Computed values

formula & method & remark & result \\
\hline
a-C53Si47 (2.406 g/cc) & r²SCAN+rVV10 & a learned potential made the glass & Young's modulus 208 GPa; mean bond length 1.917 Å; formation energy 0.334 eV/atom; pressure -11 GPa \\
a-Ge37Te30As22S11 & r²SCAN & a learned potential made the glass & static dielectric constant 19.2 \\
a-Zn0.56Sn0.44O1.44 & r²SCAN+rVV10 & a learned potential made the glass & density 6.145 g/cm³; Young's modulus 110 GPa; mean coordination of the cations 4.98; mean bond length 2.031 Å; formation energy -1.67 eV/atom \\
amorphous Zn45Ge30W14In11 oxide & r²SCAN with HSE06's shift & a learned potential made the glass & calculated Tauc gap 3.62 eV; refractive index at 633 nm 1.945 \\